Calculated properties

DD-RSH-CAM run on rutile MgF2, Zn incorporated on the Mg sublattice (ZnMg) finished: zero-phonon line for electron capture in charge state +1 = 11.75 eV, reorganization energy for electron capture by the q = +1 defect = 2.36 eV, mean phonon energy E_ph for capture of an electron by the +1 charge state = 68 meV, Huang–Rhys factor (lower bound) for electron capture in the +1 charge state = 34.7, classical ΔE_b for nonradiative electron capture at charge +1 = 9.33 eV, emission maximum assuming radiative electron capture by a center of charge +1 = 9.38 eV
r²SCAN with HSE06 band edges + a polaron self-interaction correction run on B-Ta2O5, Cl incorporated on the O sublattice (ClO), 4e position, CN = 2 (Ta), average neighbour distance 1.91 Å (remark: this method missed its lab check on levels) finished: no-phonon line energy for hole trapping by the defect in charge state 0 = 4.33 eV, Franck–Condon shift for hole capture at charge 0 = 0.61 eV, ⟨ħω⟩ (h⁺ capture, initial q = 0) = 77 meV, lower limit of the Huang-Rhys parameter for hole capture at q = 0 = 8.0, classical barrier height E_b for nonradiative h⁺ capture at q = 0 = 5.64 eV, FWHM at 300 K of the luminescence from hole capture by a centre of charge 0 = 0.54 eV
r²SCAN+rVV10 with HSE06 band edges run on wurtzite CdS (P6_3mc), W incorporated on the Cd sublattice (WCd) finished: no-phonon line energy for hole trapping by the defect in charge state +1 = 1.79 eV, Franck–Condon shift for hole capture at charge +1 = 0.33 eV, ⟨ħω⟩ (h⁺ capture, initial q = +1) = 35 meV, lower limit of the Huang-Rhys parameter for hole capture at q = +1 = 9.5, classical barrier height E_b for nonradiative h⁺ capture at q = +1 = 1.63 eV, FWHM at 300 K of the luminescence from hole capture by a centre of charge +1 = 0.33 eV
DD-RSH-CAM run on 2H-WSe2 (P63/mmc), interstitial Ti (remark: a lower state may be missing; a less sure level; a charge may not be stable; this method missed its lab check on levels) finished: no-phonon line energy for hole trapping by the defect in charge state +1 = 1.25 eV, Franck–Condon shift for hole capture at charge +1 = 0.06 eV, photoluminescence peak energy for radiative recombination of a valence-band hole with the defect in charge state +1 = 1.19 eV, FWHM at 300 K of the luminescence from hole capture by a centre of charge +1 = 0.13 eV
HSE run on GaInZnO4 (R3m), B incorporated on the Ga sublattice (BGa) finished: zero-phonon line for electron capture in charge state +1 = 1.99 eV, reorganization energy for electron capture by the q = +1 defect = 1.11 eV, mean phonon energy E_ph for capture of an electron by the +1 charge state = 46 meV, Huang–Rhys factor (lower bound) for electron capture in the +1 charge state = 24.0, classical ΔE_b for nonradiative electron capture at charge +1 = 0.18 eV, emission maximum assuming radiative electron capture by a center of charge +1 = 0.88 eV
HSE run on diamond cubic Si (Fd-3m), interstitial Mn (remark: a lower state may be missing; this method missed its lab check on levels) finished: zero-phonon line for electron capture in charge state +2 = 0.75 eV, reorganization energy for electron capture by the q = +2 defect = 0.09 eV, mean phonon energy E_ph for capture of an electron by the +2 charge state = 38 meV, Huang–Rhys factor (lower bound) for electron capture in the +2 charge state = 2.3, classical ΔE_b for nonradiative electron capture at charge +2 = 1.26 eV, emission maximum assuming radiative electron capture by a center of charge +2 = 0.66 eV
HSE run on wurtzite AlN (P63mc), K on Al's site finished: zero-phonon line for electron capture in charge state -1 = 3.49 eV, reorganization energy for electron capture by the q = -1 defect = 0.88 eV, mean phonon energy E_ph for capture of an electron by the -1 charge state = 75 meV, Huang–Rhys factor (lower bound) for electron capture in the -1 charge state = 11.8, classical ΔE_b for nonradiative electron capture at charge -1 = 1.92 eV, emission maximum assuming radiative electron capture by a center of charge -1 = 2.61 eV
r²SCAN with HSE06 band edges run on cubic diamond (C), substitutional Be dopant (BeC) (remark: an unsure finite-size correction) finished: zero-phonon line for electron capture in charge state -1 = 2.92 eV, reorganization energy for electron capture by the q = -1 defect = 0.24 eV, mean phonon energy E_ph for capture of an electron by the -1 charge state = 136 meV, Huang–Rhys factor (lower bound) for electron capture in the -1 charge state = 1.8, classical ΔE_b for nonradiative electron capture at charge -1 = 7.52 eV, emission FWHM at 300 K for electron capture in charge state -1 = 0.43 eV